Simulation summary

Calculations on CsVP2O7 (space group P21/c, #14) with r²SCAN + SOC yield a V orbital magnetic moment (spin quantization axis along [0.39 0 1]) of -0.042 μ_B.

With r²SCAN + SOC, we obtain for Fe2CoNi3 (space group Cmmm) an orbital magnetic moment of iron with spins along the a axis of 0.053 μ_B and a Fe orbital moment for magnetization along the b axis of 0.052 μ_B.